{"compound": "CrZr2O6", "space_group": "P-1, triclinic", "method": "r²SCAN+U", "MFP above which phonons contribute half of κL at room temperature from the Boltzmann transport equation with r²SCAN+U [nm]": 18.8, "four-phonon scattering fraction for heat-carrying modes at room temperature from the Boltzmann transport equation with r2SCAN+U [%]": 2.3}
{"compound": "Mg3MnO4", "space_group": "I4/mmm, tetragonal", "method": "r²SCAN+U", "MFP above which phonons contribute half of κL at room temperature from the Boltzmann transport equation with r²SCAN+U [nm]": 105.6, "four-phonon scattering fraction for heat-carrying modes at room temperature from the Boltzmann transport equation with r2SCAN+U [%]": 6.9}
{"compound": "NiGa2O4", "space_group": "Imma, orthorhombic", "method": "r²SCAN+U", "MFP above which phonons contribute half of κL at room temperature from the Boltzmann transport equation with r²SCAN+U [nm]": 247.9, "four-phonon scattering fraction for heat-carrying modes at room temperature from the Boltzmann transport equation with r2SCAN+U [%]": 3.0}
{"compound": "bunsenite (NiO)", "method": "r²SCAN+U", "MFP above which phonons contribute half of κL at room temperature from the Boltzmann transport equation with r²SCAN+U [nm]": 161.2, "four-phonon scattering fraction for heat-carrying modes at room temperature from the Boltzmann transport equation with r2SCAN+U [%]": 9.3}
{"compound": "ZnNi2O4", "space_group": "I41/a, tetragonal", "method": "r²SCAN+U", "MFP above which phonons contribute half of κL at room temperature from the Boltzmann transport equation with r²SCAN+U [nm]": 111.5, "four-phonon scattering fraction for heat-carrying modes at room temperature from the Boltzmann transport equation with r2SCAN+U [%]": 2.6}
{"compound": "LiCr(CO3)2", "space_group": "R-3, rhombohedral", "method": "r²SCAN+U", "MFP above which phonons contribute half of κL at room temperature from the Boltzmann transport equation with r²SCAN+U [nm]": 23.5, "four-phonon scattering fraction for heat-carrying modes at room temperature from the Boltzmann transport equation with r2SCAN+U [%]": 13.5}
{"compound": "NiTaO3", "space_group": "P-1, triclinic", "method": "r²SCAN+U", "MFP above which phonons contribute half of κL at room temperature from the Boltzmann transport equation with r²SCAN+U [nm]": 18.9, "four-phonon scattering fraction for heat-carrying modes at room temperature from the Boltzmann transport equation with r2SCAN+U [%]": 10.0}
{"compound": "LaCrSbO6", "space_group": "Cc, monoclinic", "method": "r²SCAN+U", "MFP above which phonons contribute half of κL at room temperature from the Boltzmann transport equation with r²SCAN+U [nm]": 21.7, "four-phonon scattering fraction for heat-carrying modes at room temperature from the Boltzmann transport equation with r2SCAN+U [%]": 4.9}
{"compound": "Na2MnO3", "space_group": "C2/m", "method": "r²SCAN+U", "MFP above which phonons contribute half of κL at room temperature from the Boltzmann transport equation with r²SCAN+U [nm]": 23.7, "four-phonon scattering fraction for heat-carrying modes at room temperature from the Boltzmann transport equation with r2SCAN+U [%]": 13.5}
{"compound": "CuCrO4", "space_group": "P-1", "method": "r²SCAN+U", "MFP above which phonons contribute half of κL at room temperature from the Boltzmann transport equation with r²SCAN+U [nm]": 18.8, "four-phonon scattering fraction for heat-carrying modes at room temperature from the Boltzmann transport equation with r2SCAN+U [%]": 14.8, "fraction of bulk lattice thermal conductivity retained at a grain size of 50 nm (300 K, r2SCAN+U) [%]": 66.5}
{"compound": "Ba3Fe3NbSi2O14", "space_group": "P321, trigonal", "method": "r²SCAN+U", "MFP above which phonons contribute half of κL at room temperature from the Boltzmann transport equation with r²SCAN+U [nm]": 22.4, "four-phonon scattering fraction for heat-carrying modes at room temperature from the Boltzmann transport equation with r2SCAN+U [%]": 8.7}
{"compound": "Sm2MnTiO6", "space_group": "P21/c, monoclinic", "method": "r²SCAN+U", "MFP above which phonons contribute half of κL at room temperature from the Boltzmann transport equation with r²SCAN+U [nm]": 49.3, "four-phonon scattering fraction for heat-carrying modes at room temperature from the Boltzmann transport equation with r2SCAN+U [%]": 9.5, "enhancement of lattice thermal conductivity by isotopic purification at room temperature (r2SCAN+U) [%]": 0.81}
{"compound": "Cu11Nb6O26", "space_group": "P-1, triclinic", "method": "r²SCAN+U", "MFP above which phonons contribute half of κL at room temperature from the Boltzmann transport equation with r²SCAN+U [nm]": 34.8, "four-phonon scattering fraction for heat-carrying modes at room temperature from the Boltzmann transport equation with r2SCAN+U [%]": 5.8}
{"compound": "AlMoO3", "space_group": "P21/c, monoclinic", "method": "r²SCAN+U", "MFP above which phonons contribute half of κL at room temperature from the Boltzmann transport equation with r²SCAN+U [nm]": 64.2, "four-phonon scattering fraction for heat-carrying modes at room temperature from the Boltzmann transport equation with r2SCAN+U [%]": 2.2}
{"compound": "rock-salt MnO", "space_group": "Fm-3m", "method": "r²SCAN+U", "MFP above which phonons contribute half of κL at room temperature from the Boltzmann transport equation with r²SCAN+U [nm]": 59.6, "four-phonon scattering fraction for heat-carrying modes at room temperature from the Boltzmann transport equation with r2SCAN+U [%]": 18.5}
{"compound": "NiGeO3", "space_group": "R3c, rhombohedral", "method": "r²SCAN+U", "MFP above which phonons contribute half of κL at room temperature from the Boltzmann transport equation with r²SCAN+U [nm]": 59.0, "four-phonon scattering fraction for heat-carrying modes at room temperature from the Boltzmann transport equation with r2SCAN+U [%]": 3.0}
{"compound": "Ni2MnTi3(AsO4)6", "space_group": "R3, rhombohedral", "method": "r²SCAN+U", "MFP above which phonons contribute half of κL at room temperature from the Boltzmann transport equation with r²SCAN+U [nm]": 20.0, "four-phonon scattering fraction for heat-carrying modes at room temperature from the Boltzmann transport equation with r2SCAN+U [%]": 21.2}
{"compound": "Ba2MnTeO6", "space_group": "Fm-3m, cubic", "method": "r²SCAN+U", "MFP above which phonons contribute half of κL at room temperature from the Boltzmann transport equation with r²SCAN+U [nm]": 22.7, "four-phonon scattering fraction for heat-carrying modes at room temperature from the Boltzmann transport equation with r2SCAN+U [%]": 12.8, "enhancement of lattice thermal conductivity by isotopic purification at room temperature (r2SCAN+U) [%]": 0.78}
{"compound": "InMoO4", "space_group": "Cmmm, orthorhombic", "method": "r²SCAN+U", "MFP above which phonons contribute half of κL at room temperature from the Boltzmann transport equation with r²SCAN+U [nm]": 20.4, "four-phonon scattering fraction for heat-carrying modes at room temperature from the Boltzmann transport equation with r2SCAN+U [%]": 9.3, "fraction of bulk lattice thermal conductivity retained at a grain size of 50 nm (300 K, r2SCAN+U) [%]": 62.6}
{"compound": "ZnNiGeO4", "space_group": "P4122, tetragonal", "method": "r²SCAN+U", "MFP above which phonons contribute half of κL at room temperature from the Boltzmann transport equation with r²SCAN+U [nm]": 179.8, "four-phonon scattering fraction for heat-carrying modes at room temperature from the Boltzmann transport equation with r2SCAN+U [%]": 2.9, "enhancement of lattice thermal conductivity by isotopic purification at room temperature (r2SCAN+U) [%]": 2.42}
{"compound": "CaFeSi4O10", "space_group": "P4/ncc, tetragonal", "method": "r²SCAN+U", "MFP above which phonons contribute half of κL at room temperature from the Boltzmann transport equation with r²SCAN+U [nm]": 1.7, "four-phonon scattering fraction for heat-carrying modes at room temperature from the Boltzmann transport equation with r2SCAN+U [%]": 27.2}
{"compound": "MnTaO4", "space_group": "P-1, triclinic", "method": "r²SCAN+U", "MFP above which phonons contribute half of κL at room temperature from the Boltzmann transport equation with r²SCAN+U [nm]": 49.7, "four-phonon scattering fraction for heat-carrying modes at room temperature from the Boltzmann transport equation with r2SCAN+U [%]": 4.1}
{"compound": "PbSb2O6-type MnSb2O6", "method": "r²SCAN+U", "MFP above which phonons contribute half of κL at room temperature from the Boltzmann transport equation with r²SCAN+U [nm]": 43.9, "four-phonon scattering fraction for heat-carrying modes at room temperature from the Boltzmann transport equation with r2SCAN+U [%]": 5.5}
{"compound": "ziesite (Cu2V2O7)", "method": "r²SCAN+U", "MFP above which phonons contribute half of κL at room temperature from the Boltzmann transport equation with r²SCAN+U [nm]": 3.4, "four-phonon scattering fraction for heat-carrying modes at room temperature from the Boltzmann transport equation with r2SCAN+U [%]": 35.0}